According to RPBE//r2SCAN+rVV10, the reaction Mg* + 2 Cl* + 2 PEt3(g) → Mg vacancy + MgCl2(PEt3)2(g) at a top Mg atom (originally bonded to 5 Cl) on MgCl2 (10-14) surface (1.56 nm² cell) (remark: not checked against measurements) has an overall reaction energy per atom removed of 0.52 eV.
At the harmonic transition-state theory on r2SCAN+rVV10//rev-vdW-DF2 level, CH3CH(ads) → CH2CH(ads) + H(ads) on the Ru(10-15) surface (remark: the same calculation in rev-vdW-DF2 missed its lab check on barriers) shows a log10 of the rate constant of the forward reaction in s⁻¹ at 200 °C of 11.0, a log10 of the rate constant of the forward reaction in s⁻¹ at 300 °C of 11.2, a log10 of the rate constant of the forward reaction in s⁻¹ at 400 °C of 11.4 and a log10 k_b (s⁻¹ per site, unit coverages) at 300 °C of 5.9.